Computed values

When CaO (Fm-3m) is measured, the mean surface energy is 1.31 J/m² (heat of solution). With DFT-r2SCAN, we obtain for the (11-28) face of hexagonal calcia (CaO) in P6<sub>3</sub>/mmc a surface energy of 1.16 J m-2.
Calculations on the (010) face of orthorhombic PtBeBr<sub>6</sub> in C222<sub>1</sub> with DFT-r2SCAN yield a surface energy of 0.04 J m-2.